DFT results

formula & system & functional & remark & relative energy (references: bulk monoclinic P21/c and free H$_{2}$O, 0 K) [meV per cation] \\
\hline
unsupported (112) nanosheet comprising 8 cationic layers of t-HfO$_{2}$ (P42/nmc) & indexed on a 3.6 × 3.6 × 5.2 Å cell, with 2 H2O taken up on each face per 36 Å² cell & LDA on r2SCAN+rVV10 geometries & not checked against measurements; it may have no barrier to the lower form; only metastable & 127.8 \\
Pca2_1 Hf$_{0.5}$Zr$_{0.5}$O$_{2}$ (011) slab in vacuum (12 cation layers) & polar axis c, Hf and Zr in alternate planes, with 3 H2O taken up on each face and 1 × (H⁺ taken off on the positive face and H⁺ added on the negative face) per 37 Å² cell & PBEsol on r2SCAN+rVV10 geometries & not checked against measurements & 6.5 \\